Calculated properties

Within optB88-vdW, Lu$_{Y}$ in Y$_{2}$FePt$_{3}$Si$_{4}$ in No. 21 (1 in 6) is found to have an electronic density of states near the Fermi level (within about 0.4 eV) of 0.432 states/eV per atom.

Within GGA-PBEsol, Li$_{Pd}$ (site 2 of 2) in Ti$_{3}$Pd$_{4}$Ag in No. 51 (1 in 16) is found to have an electronic density of states near the Fermi level (within about 0.4 eV) of 0.890 states/eV per atom, a spin polarization around the Fermi energy of 4.28 %, a M$_{tot}$ per cell of 2.615 Bohr magnetons and a maximum site-projected spin moment of 0.310 Bohr magnetons.

Within r²SCAN, neutral Ca$_{i}$ in ordered Ba$_{0.25}$Ca$_{0.75}$Al$_{2}$ in No. 8 (36-atom cell) is found to have an electronic density of states near the Fermi level (within about 0.4 eV) of 0.462 states/eV per atom.

Within r²SCAN, neutral B$_{i}$ in Ba$_{2}$CaMg$_{3}$ in No. 123 (24-atom cell) is found to have an electronic density of states near the Fermi level (within about 0.4 eV) of 0.883 states/eV per atom.

ScPtGe in No. 62 was studied in LDA, where its electronic density of states near the Fermi level (within about 0.4 eV) equals 0.439 states/eV per atom.

Within LDA, neutral Cu$_{Ti}$ (next to 5 Al, 7 Cu and 4 Ti) in TiCuAl in No. 38 (36-atom cell) is found to have an electronic density of states near the Fermi level (within about 0.4 eV) of 0.890 states/eV per atom, a spin polarization around the Fermi energy of -1.48 %, a M$_{tot}$ per cell of 5.748 Bohr magnetons and a maximum site-projected spin moment of 0.818 Bohr magnetons.

Within SG4, neutral V$_{Pt}$ in MgPt$_{6}$Pd in No. 225 (32-atom cell) is found to have an electronic density of states near the Fermi level (within about 0.4 eV) of 1.038 states/eV per atom.

TiMo5IrAg in Pmm2 was studied in HSEsol, where its electronic density of states near the Fermi level (within about 0.4 eV) equals 0.714 states/eV per atom.

Within HISS, Li$_{Zn}$ in CaAu$_{2}$AgZn$_{2}$ in No. 164 (1 in 12) is found to have an electronic density of states near the Fermi level (within about 0.4 eV) of 0.320 states/eV per atom.

Within r²SCAN+D3(BJ)-ATM, Hf$_{Ti}$ in L12 titanium trialuminide in No. 221 (1 in 8) is found to have an electronic density of states near the Fermi level (within about 0.4 eV) of 0.498 states/eV per atom.

Within r²SCAN-L, Ta$_{2}$WGe$_{6}$ in No. 21 is found to have an electronic density of states near the Fermi level (within about 0.4 eV) of 0.317 states/eV per atom.

A neutral Ta vacancy (next to 5 Ge, 8 Ta and 2 V) in Ta9VGe6 in Amm2 (32-atom cell) was studied in r²SCAN+SOC, where its electronic density of states near the Fermi level (within about 0.4 eV) equals 0.499 states/eV per atom.

Neutral V$_{Ta}$ in K$_{3}$TiTa$_{2}$O$_{9}$ in No. 164 (30-atom cell) was studied in r²SCAN+rVV10 (remark: doubtful: the cell, or its vacuum, may be too small for this result), where its electronic density of states near the Fermi level (within about 0.4 eV) equals 0.355 states/eV per atom.

Neutral V$_{C}$ (next to 2 Mo, 3 Ti and 1 W) in WTi$_{3}$Mo$_{2}$C$_{6}$ in No. 12 (36-atom cell) was studied in v2-sregTM, where its electronic density of states near the Fermi level (within about 0.4 eV) equals 0.353 states/eV per atom.

Neutral V$_{Ag}$ (site 1 of 3) in Ag$_{6}$Zn$_{6}$Sn in No. 12 (26-atom cell) was studied in optB88-vdW, where its electronic density of states near the Fermi level (within about 0.4 eV) equals 0.296 states/eV per atom.

Within GGA-PBEsol, neutral V$_{Te}$ (next to 1 Ag and 3 Ni) in AgNi$_{5}$Te$_{8}$ in No. 119 (28-atom cell) is found to have an electronic density of states near the Fermi level (within about 0.4 eV) of 0.592 states/eV per atom.